Calculations on trigonal MnNiSe<sub>3</sub> (space group P-3m1, No. 164) with r²SCAN+rVV10 (remark: the magnetic order is undecided) yield a net spin moment of 0.7 Bohr magnetons per atom.
Calculations on CsTlCr2Cl6 (space group Cc) with r²SCAN+U+rVV10 yield a net spin moment of 0.0 Bohr magnetons per atom.
With r2SCAN meta-GGA, we obtain for IrMoTi8 (space group #83) a net spin moment of 0.0 Bohr magnetons per atom.
Calculations on triclinic LiO<sub>8</sub>V<sub>4</sub> (space group P1, No. 1) with r²SCAN+U yield a net spin moment of 0.4 Bohr magnetons per atom.
With r2SCAN meta-GGA, we obtain for BaCu2O2 (space group Cmcm) a net spin moment of 0.0 Bohr magnetons per atom.
Calculations on hexagonal AgCaPb (space group P-6m2, No. 187) with r2SCAN meta-GGA yield a net spin moment of 0.0 Bohr magnetons per atom.
With r2SCAN meta-GGA, we obtain for trigonal Li<sub>7</sub>Mn<sub>4</sub>N<sub>8</sub> (space group P3m1, No. 156) (remark: the magnetic order is undecided) a net spin moment of 0.6 Bohr magnetons per atom.
With r2SCAN meta-GGA, we obtain for Fe4LuP4Th (space group #123) a net spin moment of 0.0 Bohr magnetons per atom.
Calculations on BaMgGe (space group P4/nmm) with r²SCAN+rVV10 yield a net spin moment of 0.0 Bohr magnetons per atom.
With GGA-PBE, we obtain for BaMn2S2 (space group I4/mmm) a net spin moment of 0.0 Bohr magnetons per atom.
With r2SCAN meta-GGA, we obtain for tetragonal Ba<sub>2</sub>CaNi<sub>2</sub>O<sub>8</sub>Tl<sub>2</sub> (space group I4/mmm, No. 139) a net spin moment of 0.1 Bohr magnetons per atom.
With r2SCAN meta-GGA, we obtain for ZrMn4P2 (space group Cmmm) a net spin moment of 0.0 Bohr magnetons per atom.
Calculations on monoclinic Co<sub>3</sub>NaSe<sub>6</sub> (space group Cm, No. 8) with r2SCAN meta-GGA yield a net spin moment of 0.0 Bohr magnetons per atom.
Calculations on monoclinic F<sub>4</sub>O<sub>2</sub>P<sub>2</sub> (space group P2<sub>1</sub>/m, No. 11) with r²SCAN+rVV10 yield a net spin moment of 0.0 Bohr magnetons per atom.
With GGA-PBE, we obtain for hexagonal Br<sub>2</sub>La (space group P6<sub>3</sub>/mmc, No. 194) a net spin moment of 0.3 Bohr magnetons per atom.
With r2SCAN meta-GGA, we obtain for tetragonal B<sub>6</sub>Ca<sub>2</sub>O<sub>11</sub> (space group P4bm, No. 100) a net spin moment of 0.0 Bohr magnetons per atom.